Simulation summary

crystal & space group & case & functional & result \\
\hline
GeSi₂N₄ & Pm, monoclinic & neutral Ge interstitial (Geᵢ), 42-atom host supercell & HSE06@PBE & calculated widest gap in the density of states around EF 2.533 eV; calculated gap between the highest occupied and lowest unoccupied levels 1.901 eV \\
PtNiSi2 & Pmn21 & (100) surface, 5.2 Å film & DFT (LDA) & density of electronic states g(E) within roughly 0.2 eV on either side of the Fermi level 0.433 states/eV per atom \\